DFT-r2SCAN gives the Mn<sub>i</sub> defect in ordered Sc<sub>0.125</sub>Al<sub>0.875</sub>N in No. 8 (chemically ordered alloy) (remark: a lower state may be missing) a number of unpaired electrons per defect of charge +4 of 3, a number of unpaired electrons per defect of charge +3 of 2, a number of unpaired electrons per defect of charge +2 of 1, a number of unpaired electrons per defect of charge +1 of 0.0, a number of unpaired electrons per defect of charge -1 of 2 and a local magnetic moment on the Mn atom in charge state +4, within its PAW sphere of 2.65 μB. r²SCAN on HSE06 geometries gives the Sn<sub>Hf</sub>–F<sub>O</sub> center in m-hafnium dioxide (charge 0, spin 1/2, on the O site with 3 Hf at a mean 2.08 Å, about C1 symmetry, nucleus: Sn with 5 O at 2.05 to 2.32 Å and 1 F at 2.34 Å, part of the defect and with the most spin) (remark: this charge is never the stable one; the isotropic part lacks core polarization) an isotropic component of the tin-119 hyperfine tensor of -26713 MHz and a ¹¹⁹Sn dipolar hyperfine coupling T (A∥ = a<sub>iso</sub> + 2T) of -92.1 MHz. DFT-HSE06 gives interstitial Co in zinc-blende SiGe in F-43m (an ordered alloy, charge 0, spin 3/2, about Td symmetry, nucleus: Ge with 4 Si at 2.40 Å, 4.81 Å from the atom with the most spin, mean of 4 alike) (remark: the isotropic part lacks core polarization) a ⁷³Ge A-tensor principal component with the smallest absolute value of -2.99 MHz, a ⁷³Ge hyperfine principal value A<sub>2</sub> (ordered by magnitude) of -2.99 MHz and a principal ⁷³Ge HFCC of greatest magnitude of -3.16 MHz. optB88-vdW//rev-vdW-DF2 gives the reaction MoCp2Cl2* → Mo(cyclo[CCHCHCHCH])CpCl2* + H* on Mo(110) precovered with 1.7 (Cp) per nm² (1.75 nm² of surface per periodic cell) (remark: the same calculation in rev-vdW-DF2 missed its lab check on clean surfaces' barriers; an adsorbed state may be short-lived; the barrier may be too low, as DFT didn't follow the whole path) an activation barrier relative to the adsorbed reactant of 0.35 eV.